Simulation summary

## pristine Cu(100), surface Cu atom (bonded to 8 Cu, and to 2 O of the adsorbate; level with the adsorbate-free surface's top heavy atom) beside reacted H2O2 (split into 2 × OH (on Cu)), surface concentration Γ = 0.99 nm⁻²
r2SCAN on r2SCAN+rVV10 geometries results
remark: other products may be lower
Bader charge of Cu (ground state): 0.32 e
Bader charge of Cu (with the core hole, counting its charge): 0.82 e

## 4H-SiC [P63mc], Mg on Si's site next to interstitial C, on the quasi-cubic site of Si, net spin 1 μB at charge +1 and 0 μB at charge 0, in a metastable form at charge 0
DD-r2SCAN + one-dimensional multiphonon theory with HSE06 coupling results
remark: it has rearranged away from the named sites; from an extrapolated curve; such values missed their lab check badly, and real capture can be far faster
direct multiphonon capture cross-section at 300 K (hole capture at charge 0): 4e-16 cm²

## a-SiO2 (normal density, bond-switching model), reaction Si-O + HCl → Si-Cl + H-O of one molecule with one Si-O bond, site selected as typical, Si–O distance 1.62 Å, first shell of 4 O for the attacked Si and 2 Si for the leaving O, Si–O–Si = 127°
PBE0-D3(BJ) on r2SCAN+rVV10 geometries results
remark: barely checked against measurements; the glass is a bond-switching model; probably about 0.2 eV too low, to judge by coupled cluster on molecules; the highest of 2 saddles
transition-state energy (relative to the free gas and the empty glass): 1.94 eV
activation barrier (from the molecule's lowest state beside the bond): 2.23 eV

## a-In-Zn-O (cation ratio In:Zn = 1:5), O atom (bonded to 4 Zn; 3.38 Å from the defect) at interstitial H (charge -1; as a hydroxyl; nearest metals Zn at 2.2 Å, Zn at 2.3 Å, Zn at 2.4 Å, Zn at 2.4 Å and Zn at 2.5 Å)
LAK on r2SCAN geometries results
remark: such values missed their lab check; a learned potential made the glass; metals trap two of the electrons, and in HSE06 such forms are almost never as stable as charge +1; includes a lasting rearrangement of the glass
quadrupole coupling C_Q of ¹⁷O: -2.40 MHz

## reaction Ir(cod)(Cp)* → Ir(cyclo[CCHCHCHCH])(cod)* + H* on Ir(211) precovered with 7.7 NH per nm², 1.82 nm² cell, cod: 1,5-cyclooctadiene
optB88-vdW//rev-vdW-DF2 results
remark: the same calculation in rev-vdW-DF2 missed its lab check on clean surfaces' barriers; any barrier to entering the layer is left out
energy of the transition state relative to the gas-phase reactant: -0.25 eV

## Si, Au_Si-Mn_i associate, charge state 0, S = 2, approximately Cs symmetry
DD-PBE0 on HSE06 geometries results
remark: sensitive to the k-mesh
net spin on all the Au atoms: -0.07 electrons
net spin on all the Mn atoms: 3.70 electrons
net spin on all the Si atoms: 0.37 electrons

## amorphous In-Ga-Zn oxide (In:Ga:Zn = 3:1:1), In atom (bonded to 5 O and 1 H; to 6 O without the defect; 1.85 Å from the defect) at an O vacancy with one H 2.9 Å away (charge -1; as H on metal; the missing O was bonded to 2 In, 1 Ga and 1 Zn; the metals nearest to the vacant site are In at 1.4 Å, Ga at 1.7 Å, In at 2.5 Å, Zn at 2.5 Å and In at 3.6 Å)
DFT-r2SCAN results
remark: such values missed their lab check, which had only other elements; a learned potential made the glass; metals trap two of the electrons, and in HSE06 such forms are almost never as stable as charge +1
quadrupole coupling C_Q of ¹¹⁵In: 187 MHz
field-gradient asymmetry η: 0.32

## a-Ga-Zn-O (cation ratio Ga:Zn = 1:5), Ga atom (bonded to 4 O at 1.83 to 1.87 Å), quenched sample no. 4, free of defects
DFT-r2SCAN results
remark: such values missed their lab check; a learned potential made the glass
quadrupole coupling C_Q of ⁷¹Ga: -15.5 MHz
field-gradient asymmetry η: 0.37

## gaseous Zn(acac), name: (acetylacetonato)zinc
G0W0@ωB97X-D3(BJ)//ωB97X-D3(BJ) results
remark: not checked against measurements
binding energy of occupied level 1 (counted from the highest, with levels of like energy grouped): 7.4 eV
binding energy of occupied level 2 (counted from the highest, with levels of like energy grouped): 8.9 eV
binding energy of occupied level 3 (counted from the highest, with levels of like energy grouped): 9.9 eV
binding energy of occupied level 4 (counted from the highest, with levels of like energy grouped): 11.4 eV
binding energy of occupied level 5 (counted from the highest, with levels of like energy grouped): 12.4 eV
binding energy of occupied level 6 (counted from the highest, with levels of like energy grouped): 13.1 eV

## rutile TiO2 [#136], Rh_Ti center, charge 0, spin 1/2, about C2h symmetry, nucleus: O with 3 Ti at 1.94 to 1.98 Å, 4.08 Å from the atom with the most spin, mean of 4 alike, the lower in isotropic coupling's size of 2 such
r2SCAN on HSE06 geometries results
remark: in a test radical the isotropic part was over 25% off the all-electron value
isotropic ¹⁷O hyperfine coupling a: -0.75 MHz
axial ¹⁷O hyperfine coupling b (A∥ = a + 2b): -0.74 MHz

## θ-Al2O3 [#12], Ga_Al-V_O associate, charge -1, spin 1/2, on the Al site with 4 O at a mean 1.77 Å and the O site with 3 Al at a mean 1.79 Å, about C1 symmetry, nucleus: O with 2 Al at 1.80 to 1.84 Å and 1 Ga at 1.91 Å, 4.36 Å from the atom with the most spin
PBEsol on HSE06 geometries results
isotropic ¹⁷O hyperfine coupling a: -53.9 MHz
axial ¹⁷O hyperfine coupling b (A∥ = a + 2b): -6.34 MHz
quadrupole coupling eQVzz/h of ¹⁷O: 2.50 MHz
net spin on the atom (in its Voronoi cell): 0.043 electrons

## AlSb, La_Al center, neutral, off-site La, vacancy–interstitial-like, defect concentration 1×10²⁰ cm⁻³
PBEsol (partly with r2SCAN force constants) + T-matrix and Boltzmann transport results
remark: the same calculation in r2SCAN missed its lab check
reduction of the lattice thermal conductivity at 300 K: 70 %
added thermal resistivity at 300 K: 58 m K/kW

## fifth transition state in the aqueous cleavage of the Si-N bond of Si(NH2)3-N(CH3)SiH3 (a cluster model of SiCN) by water, 3 further explicit waters, in pure water, associative path; at this point: Si-N breaks
ωB97M-V/SMD//B3LYP-D4 results
Si-N Wiberg bond order (bond to the leaving group): 0.15
intrinsic atomic orbital charge on the central Si: 1.75 e
intrinsic atomic orbital charge on the leaving N: -0.82 e

## first-order saddle point on the gas-phase ligand-exchange pathway from SiH2I2 + SiCl(CH3)3 to SiHClI2 + SiH(CH3)3, singlet reaction channel
ωB97X-D3(BJ) results
Si-H distance (forming bond): 1.76 Å
Si-H Mayer bond order (forming bond): 0.32

## dissociation of adsorbed HCN into CN* and H* on Al-terminated NiAl(100)
rev-vdW-DF2 results
remark: this method missed its lab check
activation barrier from the adsorbed reactant: 1.22 eV
energy of the transition state relative to the gas-phase reactant: -1.23 eV

## the gas-phase ligand exchange Pt(CH3)2(CO)2 + AlH3 → PtH(CH3)(CO)2 + AlH2(CH3)
ωB97X-D3(BJ) results
Pt-H distance (new bond in the first product): 1.60 Å
Pt-H Mayer bond order (new bond in the first product): 0.85
Hirshfeld charge on the Pt in the first product: 0.19 e
Al-C distance (new bond in the second product): 1.95 Å
Al-C Mayer bond order (new bond in the second product): 1.07
Hirshfeld charge on the Al in the second product: 0.52 e